cubic NbSn(110) [P2₁3, cubic] was studied in r2SCAN meta-GGA (remark: on (110), next to Nb), where its barrier to splitting adsorbed NH3 in r2SCAN equals 0.59 eV and its transition-state energy for splitting NH3 in r2SCAN equals -0.45 eV.
Within r2SCAN meta-GGA, cubic PtSi₂(110) [Fm3̄m, cubic] is found to have a surface energy of 0.95 J/m2.
rhombohedral ordered MgSe₀.₇₅S₀.₂₅ [R3m, rhombohedral] was studied in DD-r2SCANH with spin-orbit coupling, where its computed band gap equals 4.56 eV.
Within HSE06 hybrid DFT, α-ZnP₂O₆ is found to have a computed band gap of 7.03 eV.
The (110) surface of SrCu9Si2 [I41/amd] was studied in r2SCAN meta-GGA, where its surface energy equals 1.32 J/m2.
Within r2SCAN meta-GGA, tetragonal TiVAl₂ [P4/mmm, tetragonal] is found to have a formation energy of -0.37 eV/atom.
Within DFT (PBEsol), Tb2Os2Ge2B [C2/m] (remark: 4f moments left out) is found to have a net magnetic moment of 0.00 μB/atom.
Within r2SCAN+rVV10, hexagonal RbSc₃Se₄ [P6₃/mmc, hexagonal] is found to have a density of 4.76 g/cm³, an energy above competing phases of 17 meV/atom, a cohesive energy of 4.88 eV/atom and a states at Fermi level of 0.46 per eV per atom.